[HSE06 hybrid DFT] orthorhombic Sn2GeSi5 (No. 35): longitudinal wave velocity of the polycrystalline aggregate = 6.085 km/s, polycrystalline transverse sound velocity = 3.629 km/s, Debye temperature from elastic constants = 416.4 K
[GGA-PBEsol] Zn4TeSe3 (Cm): longitudinal wave velocity of the polycrystalline aggregate = 2.972 km/s, polycrystalline transverse sound velocity = 1.425 km/s, Debye temperature from elastic constants = 157.0 K
[GGA-PBEsol] rhombohedral Mg3CdTe3S (No. 160): longitudinal wave velocity of the polycrystalline aggregate = 3.793 km/s, polycrystalline transverse sound velocity = 1.798 km/s, Debye temperature from elastic constants = 192.6 K
[GGA-PBEsol] Li2CdSiSeS2Te (P1): longitudinal wave velocity of the polycrystalline aggregate = 3.952 km/s, polycrystalline transverse sound velocity = 2.025 km/s, Debye temperature from elastic constants = 237.6 K